First-principles data

At the WC level, In₂Ga₂As₃Sb in R3m (-0.75% uniaxial strain parallel to [0001]) shows a mean atomic volume of 27.4 A^3/atom.
At the HSE06@PBE level, rhombohedral potassium niobate in R3m (+0.5% uniaxial strain parallel to [11-20]) shows a calculated energy band gap of 4.17 eV.
According to GGA-PBE, HfW₃Mo₂N₆ in C2/m has a density of electronic states g(E) within roughly 0.4 eV on either side of the Fermi level of 0.377 states/eV per atom.
At the GGA-PBEsol level, Sr₂HfSnO₆ in P4/mmm (at p = 4 GPa) shows an electron band mass of 0.33 m_e.
At the PET-OMat-S (machine-learned potential) level, HfZr₃C₄ in C2/m shows a ΔHf of -0.94 eV/atom.
According to GGA-PBE, Mn₅Ga₃ in P6₃/mcm has a mean atomic volume of 14.0 A^3/atom.
At the MACE-MPA-0 (machine-learned potential) level, MgCd₄O₅ in I-4 shows a mean atomic volume of 15.9 A^3/atom.
According to EAM (force field), Fe2PtNi5 in P4/mmm has a bulk modulus of 174 GPa.
At the GGA-PBEsol level, In₄SbAs₃ in P-43m shows a lattice constant a of 6.185 Å, a ρ_calc of 5.655 g/cm³, a mean NN distance of 2.665 Å, a minimum first-shell distance around As of 2.651 Å and a longest As–X distance (X = first-shell neighbor) of 2.651 Å.
At the GGA-PBEsol level, CdTiCo₆C₂ in P4/mmm shows a bulk modulus of 251 GPa.
According to GGA-PBE, rutile-type magnesium fluoride (+1.6% (001) biaxial strain) has a static relative permittivity of 5.5. When unstrained MgF2 (P42/mnm) is measured, the static permittivity is 5.5.
At the GGA-PBE level, wurtzite MgSe in P63mc shows a mean atomic volume of 26.9 A^3/atom.
At the r²SCAN level, GeBi₃InTe₇ in P3m1 (remark: doubtful: it includes the strain energy of another functional's geometry) shows a ΔHf of -0.23 eV/atom.
According to PW91, Ag12Sn3Sb in Pmm2 has a density of electronic states g(E) within roughly 0.4 eV on either side of the Fermi level of 0.251 states/eV per atom.
At the GGA-PBEsol level, Ni₄GeSi₃ in R3 (-1% (0001) biaxial strain) shows an out-of-plane strain normal to (0001) of 1.129 %.
At the GGA-PBE level, Ba2TiSnO6 in P4/mmm (-2.4% biaxial strain in the (100) plane) shows a lattice parameter c of 8.000 Å, a ρ_calc of 6.615 g/cm³, a mean NN distance of 2.159 Å, a minimum first-shell distance around Ba of 2.795 Å, a longest Ba–X distance (X = first-shell neighbor) of 2.938 Å and an out-of-plane strain normal to (100) of 1.791 %.